DFT results

Crystal; Case; Functional; Remark; Log10 of the reaction probability per collision from the gas (300 °C, if the layer doesn't block it)
NH₃* → NH₂* + H* on Ru(0001) already carrying 2.9 × 10¹⁴ PF₃/cm²; 1.02 nm² cell; harmonic transition-state theory on rev-vdW-DF2; "this method missed its lab check on clean surfaces' barriers; any barrier to entering the layer is left out"; -1.6